With r2SCAN meta-GGA, we obtain for W impurity at the bcc Mo Σ5 (310)[001] symmetric tilt GB (substituted for Mo, areal solute concentration 6.37 atoms/nm²) (remark: the solute's site lies off the boundary plane) a closest W-Mo approach of 2.64 Å, a nearest-neighbor W-W distance (shortest) of 3.15 Å, a Bader partial charge on the W solute of -0.11 e and an increase in normal expansion over the pure, solute-free grain boundary of 0.01 Å.